DFT results

Sn on Ga's site with added H near the interface of amorphous Al2O3 on amorphous InGaZnO4, 2.5 Å into the amorphous InGaZnO4 from interface 2
functional: DFT-HSE06
remark: one site in one model; shallow levels aren't counted
stable charge q between the valence and conduction band edges of a-InGaZnO₄: 2 e

atomic S on the Al/Ru-terminated RuAl(110) surface, 1.3 S atoms/nm², most stable site
functional: r2SCAN+rVV10 on rescaled rev-vdW-DF2 geometries
remark: the same calculation in rev-vdW-DF2 missed its lab check on pure metals; the slab may have a lower magnetic state
energy change on adsorbing one sulfur atom from gaseous H₂S, leaving H₂ in the gas phase (negative if energy is released): -2.28 eV

Re (rhenium) (P6₃/mmc), vanadium diffusing by the vacancy mechanism, on the Re sublattice, in a pair with one Re vacancy
functional: DFT-r2SCAN
Bader charge of V in the lowest-energy configuration: 1.08 e
V magnetic moment in the lowest-energy configuration: 0 Bohr magnetons
relaxation volume in the lowest-energy state: -5.6 Å³
nearest vanadium-rhenium separation in the lowest-energy state: 2.63 angstrom

β-carborundum, Hᵢ-Hᵢ pair, 3C polytype, charge 0, Cs symmetry, local vibrational mode: the 5th highest of 5, in a phonon gap
functional: DFT-r2SCAN
remark: its lab check passed, but had no case like this
harm. freq.: 700 cm^-1
harmonic frequency with both H atoms of the defect replaced by D: 674 cm^-1
harmonic wavenumber for ¹²C → ¹³C isotopic substitution at a site 1.08 Å from the H atom of the defect: 688 cm^-1

α-cristobalite SiO2(101) with 4.9 single silanols per nm², C atom (in C7H11NZr; bonded to 3 H and N; one of 2 alike) of the adsorbed product of the step O-Zr(C5H5)(NMe2)2* + H → O-Zr(C5H5)(NMe2)* + HNMe2 (earlier: ZrCp(NMe2)3 binds at O-H and loses NMe2 as HNMe2), coverage 0.61 per nm²
functional: HSE06 ΔSCF on r2SCAN+rVV10 geometries
remark: not checked against measurements; the product may have lower forms
shift in C 1s binding energy from that of C bonded to 3 H and N in tris(dimethylamido)cyclopentadienylzirconium vapour: -0.37 eV

bare Ti(0001) slab, C atom (in C6H12NSi2; bonded to 3 H and Si; C-Si 1.87 Å; one of 2 alike) of reacted SiMe3(NHSiMe3) (split into C6H12NSi2 (on Ti) and 7 × H (on Ti)), adsorbate coverage of 0.84 per nm²
functional: r2SCAN on r2SCAN+rVV10 geometries
remark: other products may be lower; the hole is probably overscreened in this small cell; a charge-transfer final state, so the main line may lie higher
Bader atomic charge q(C) in the core-hole final state, hole charge counted: -1.38 e
Bader electron gain ΔN of the adsorbate in response to core ionization (overestimates the transferred charge): 0.55

a free-standing (10-10) film of 6 cation layers cut from wurtzite (P63mc) GaN, 2×1 cell, bare, doped with 1 In for Ga per 33 Å² cell, dopants in the second cation layer
functional: r2SCAN+rVV10
remark: this method missed its lab check
energy change on moving In from the film's middle to the site, negative if favorable: -0.082 eV per In

zircon-type hafnium(IV) silicate, vacancy-assisted diffusion of substitutional C on O sites, path: the lowest for long-range travel along one line, charge -2
functional: DD-r2SCAN
remark: not checked against measurements
migration barrier: 4.11 eV

amorphous mixed oxide of indium, gallium and zinc in the atomic proportions 1:3:2, Ga atom (neighbours O at 1.82, 1.86 and 1.90 Å; H at 1.60 Å; nearest metal In at 2.97 Å; 1.6 Å from the defect) at an O vacancy holding one H (charge -1; as H on metal; the missing O was bonded to 2 In, 1 Ga and 1 Zn; nearest metals Ga at 2.1 Å, In at 2.2 Å, Zn at 2.2 Å, In at 2.4 Å and Zn at 3.2 Å)
functional: LAK ΔSCF on r2SCAN geometries
remark: not checked against measurements; a learned potential made the glass; it may ionize in a larger cell; metals trap two of the electrons, and in HSE06 such forms are almost never as stable as charge +1; without the cell's charged background, about 0.2 eV higher per unit of positive charge
Ga 2p BE shift vs. mean Ga BE of the defect-free film: -0.24 eV

elementary step HCOOH* → COOH* + H* on Rh(111) precovered with 1.3 cyclopentadienyl groups per nm², periodic surface cell of 1.57 square nanometres
functional: rev-vdW-DF2
C–H distance in the transition state, breaking bond: 1.16 angstrom
imaginary frequency of the transition state (magnitude, rigid slab): 257 cm^-1
q_Bader(ads) at the TS: -0.31 e
ZPVE correction to the forward barrier height: -0.07 eV

zinc blende SiGe (F4̄3m), B(Si)-V(Si) pair, ordered compound, not a random alloy, M_tot(q = 0) = 1 μB, M_tot(q = -1) = 2 μB
functional: DD-r2SCAN
remark: the spin is unsure; such values missed their lab check
E_rel (q = 0, from the q = -1 geometry): 0.08 eV
Huang–Rhys factor in charge state 0, starting from the geometry of charge state -1: 8.1
effective phonon energy ħΩ in charge state 0, along the 0/-1 configuration coordinate: 10 meV
E_rel (q = -1, from the q = 0 geometry): 0.11 eV
Huang–Rhys factor in charge state -1, starting from the geometry of charge state 0: 9.9
effective phonon energy ħΩ in charge state -1, along the 0/-1 configuration coordinate: 12 meV

chlorinated rutile TiO2(110), with 2.6 terminal Cl and 2.6 bridging Cl per nm², reacted HBr (split into Br (on Ti) and H (on O)), adsorbate coverage of 0.87 per nm²
functional: r2SCAN on r2SCAN+rVV10 geometries
remark: other products may be lower
vacuum level with the adsorbate relative to that of the adsorbate-free surface: -0.02 eV